Simulation summary

Q: What does rev-vdW-DF2 on r2SCAN+rVV10 geometries give for single Re atom on unsupported 1H-phase MoSe2 monolayer with a pore left by removing one Mo and its full shell of six Se (remark: not checked against measurements; the empty opening is metastable; a trap on the path costs more to leave; leaving the opening costs more)?
A: The ΔE‡ for passage through the sheet, relative to the landing site is 0.74 eV.

Task: estimate the rev-vdW-DF2 on r2SCAN+rVV10 geometries result for one In atom on free-standing monolayer 1H-MoS2 with one S vacancy in the top face, under 6% biaxial tensile strain (remark: not checked against measurements; assumes that the spin changes freely).
Answer: penetration barrier from above, relative to the landing site 3.37 eV and activation energy for passing through the sheet from below, starting from the landing site 3.10 eV